Nb3Os/α-Ga2O3 (11-20) interface by DFT-r2SCAN => interface energy E_int -1.52 J/m²
ScIn3/InGaAs2 (001) interface by r2SCAN with HSE06 band edges (remark: this method failed its lab check) => electron Schottky barrier -0.49 eV, hole Schottky barrier 1.00 eV
Bi (0001)/Sn-ended orthorhombic perovskite-type CaSnO3 (010) stack by r2SCAN+rVV10 with HSE06 band edges => electron Schottky barrier 1.53 eV
NbGe2/InP (001) interface by r2SCAN with HSE06 band edges (remark: this method failed a lab check: a barrier's change between two contacts on one III–V crystal; this method failed a lab check: a barrier's change between two nitrides or other such compounds on Si or Ge) => electron Schottky barrier 0.45 eV, hole Schottky barrier 0.89 eV
perovskite CaSnO3 (010) contacted by AlB2-type YSi2 (10-10) by r2SCAN+rVV10 with HSE06 band edges (remark: this method failed a lab check: a barrier's change between two metals on one substrate) => electron Schottky barrier 0.63 eV, hole Schottky barrier 3.58 eV
zircon-type HfSiO4 (110)/tetragonal NiF2 (100) interface by r2SCAN+rVV10 with HSE06 band edges => band offset VBM(HfSiO4) − VBM(NiF2) 0.16 eV, band offset CBM(HfSiO4) − CBM(NiF2) 1.46 eV
Ta5B6/GaN (10-10) interface by DFT-r2SCAN => interface energy E_int 2.12 J/m²
orthorhombic MgSiN2 (010)/orthorhombic FeP2 (010) interface by r2SCAN+rVV10 with HSE06 band edges => band offset VBM(MgSiN2) − VBM(FeP2) -1.74 eV, band offset CBM(MgSiN2) − CBM(FeP2) 2.23 eV